DFT results

## LaTi2MgC in P4/mmm, #123
PET-OMat-S (machine-learned potential) results
K_0: 80 GPa

## Pb3Sn2S2Se3 in R3m, #160, biaxial ε_∥ = -1%, (11-20) plane
HSE06 results
calculated min. direct gap: 0.283 eV
strain energy: 1.093 meV atom⁻¹
average in-plane stress (σ_xx + σ_yy)/2 (tensile > 0): -0.732 GPa

## NaH in P6_3/mmc, #194
RS-DDH results
calculated energy gap: 4.7 eV

## La2Se2HF in P-6m2, #187
r2SCAN results
heat of formation: -2.6 eV atom⁻¹

## CaPdNiP2 in I-4m2, #119
PET-OMat-S (machine-learned potential) results
shear modulus (VRH average): 49.17 GPa
modulus of elasticity (Hill average): 128.7 GPa
elastic stiffness coefficient c11: 178.8 GPa
elastic stiffness coefficient c12: 60.93 GPa
elastic stiffness coefficient c13: 84.67 GPa
elastic stiffness coefficient c33: 201.2 GPa

## ordered In0.25Ga0.75As in Pmm2, #25
HSE06 results
calculated energy gap: 0.9 eV
expt.: In0.25Ga0.75As (alloy, F-43m): band gap = 1.18 eV (film, strained on GaAs, optical measurement)

## CuHg2ScSe4 in I-4, on the lattice of CuHg2AlSe4
r2SCAN results
calculated energy gap: 1.1 eV

## Sb2S2Te in C2/m, #12
DD-RSH-CAM results
calculated energy gap: 1.2 eV

## HfTaZnGa in I-4m2
PBEsol results
density of states within about 0.2 eV of the Fermi energy: 0.552 states/eV per atom
mean magnitude of the group velocity on the Fermi surface: 4.779 10⁵ m/s
shear modulus (VRH average): 67.61 GPa
modulus of elasticity (Hill average): 176.0 GPa
elastic stiffness coefficient c11: 199.1 GPa
elastic stiffness coefficient c12: 141.7 GPa

## Mg2Sn2P3As in C2, #5, (001) in-plane biaxial strain of +2.25%, no out-of-plane cell relaxation
PET-MAD-S 1.6 (machine-learned potential) results
strain energy: 10.16 meV atom⁻¹
average in-plane stress (σ_xx + σ_yy)/2 (tensile > 0): 2.696 GPa

## W3Rh in Pm-3n, #223
TM results
density of states within about 0.2 eV of the Fermi energy: 1.117 states/eV per atom

## BaSrWAlO6 in F-43m, #216
r2SCAN results
volume per atom: 12 Å³/atom

## Li2MgZnAs2 in P-4m2, #115, 1/1 SL
DD-RSH-CAM results
calculated energy gap: 1.8 eV

## MgHg4SeTe4 in Imm2
PET-OMat-S (machine-learned potential) results
shear modulus (VRH average): 13.01 GPa
modulus of elasticity (Hill average): 34.58 GPa
Poisson's ratio (Voigt–Reuss–Hill average): 0.329
longitudinal wave velocity of the polycrystalline aggregate: 2.764 km s⁻¹
aggregate shear-wave velocity V_S: 1.395 km s⁻¹
θ_D^el: 142.1 K

## InMgF3 in Pm-3m, #221
PBEsol results
softest optical mode frequency at q = 0 (negative if unstable): 57.62 1/cm
mean electronic dielectric constant ε_∞: 3.754
orientationally averaged refractive index in the long-wavelength limit: 1.938
birefringence (n_e − n_o): 0.000

## FeCoNi2 in P4/mmm, #123, biaxial ε_∥ = +1%, (001) plane
OFR2 results
volume per atom: 11 Å³/atom

## CsKRb2Mg4Sb4 in I4mm, #107
PET-OMat-S (machine-learned potential) results
heat of formation: -0.6 eV atom⁻¹

## K2VI3F in Immm
HSE06 results
unit-cell edge length a: 4.220 angstrom
length of lattice vector b: 5.807 angstrom
lattice parameter c: 18.59 angstrom
volumetric mass density: 3.855 g/cc
⟨d_NN⟩: 2.854 angstrom

## anhydrous copper nitroprusside (FeCuC5N6O)
PBEsol+U+SOC results
net magnetization: 0.1 μB/atom

## L12 Ni3Al, (110) in-plane biaxial strain of +3.6%, no out-of-plane cell relaxation
HISS results
softest optical mode frequency at q = 0 (negative if unstable): 190.8 1/cm

## Heusler ZrPd2In
MS2 results
heat of formation: -0.8 eV atom⁻¹

## RuPdGa2 in Fm-3m, #225
PBEsol results
resistivity ρ at 300 K: 14 μΩ cm

## SrTiF5 in C2/c, #15, at 6 gigapascals
LDA results
net magnetization: 0.1 μB/atom

## LiS8 in P-1, #2, at 3 gigapascals
r²SCAN+D3(BJ) results
density of states within about 0.2 eV of the Fermi energy: 0.234 states/eV per atom